Task: estimate the GLLB-SC result for a freestanding sheet of ordered W<sub>0.5</sub>Mo<sub>0.5</sub>Se<sub>2</sub> (in-plane ε<sub>xx</sub> = ε<sub>yy</sub> = +1%).
Answer: electron effective mass 0.41 mₑ

Q: What does DFT (PBEsol) give for Cs<sub>2</sub>PNO<sub>6</sub> (Pm) (ε<sub>biax</sub> = -2% in the (100) plane)?
A: The electron effective mass is 1.07 mₑ.

Task: estimate the DFT (PBEsol) result for TaNO (C2/m).
Answer: electron effective mass 1.17 mₑ

Q: What does DFT (PBEsol) give for ordered AlAs<sub>0.5</sub>Sb<sub>0.5</sub> (Ima2)?
A: The electron effective mass is 0.12 mₑ.